Within SevenNet-l3i5+D3(BJ) (machine-learned potential), PbMgBr4 (P2/m, no. 10) is found to have an average volume per atom of 31 A^3/atom. RuNO2F6 (Cmmm, no. 65) (4.5 GPa) was studied in rVV10 (remark: doubtful: it relaxed to a cell whose proportions differ from the given one's by over 8%), where its average volume per atom equals 11 A^3/atom. Within PET-OMat-S (machine-learned potential), NaRbTeCl6 (P312, no. 149) is found to have an average volume per atom of 35 A^3/atom. SnKFI2 (P21/m, no. 11) was studied in rVV10, where its average volume per atom equals 32 A^3/atom. Within OFR2, InAuNiPd (Pmmm, no. 47) is found to have an average volume per atom of 15 A^3/atom. Within MACE-MPA-0 (machine-learned potential), AlCuIrHf (Imm2, no. 44) is found to have an average volume per atom of 16 A^3/atom. BePbSb2 (I-42d) was studied in AM05, where its average volume per atom equals 29 A^3/atom. Within GAM, Ga2In2BAs5 (I-4m2, no. 119) (under uniaxial strain of +4.5% in the [110] direction) is found to have an average volume per atom of 25 A^3/atom.